First-principles data

a free-standing (100) film of 6 cation layers cut from antipolar orthorhombic (Pbca) Hf0.5Zr0.5O2, indexed on a 10.0 × 5.2 × 5.1 Å cell, Hf and Zr in alternate planes, with 2 NH3 taken up on each face per 27 Å² cell / r2SCAN on r2SCAN+rVV10 geometries (remark: not checked against measurements) / surface energy (mean of both faces, relative to the crystal and free NH3 at 0 K): 0.51 J/m2 / energy relative to the bulk monoclinic (P21/c) phase and free NH3 at 0 K: 182.6 meV per cation / energy of the crystal that it was cut from relative to the bulk monoclinic (P21/c) phase: 40.9 meV per cation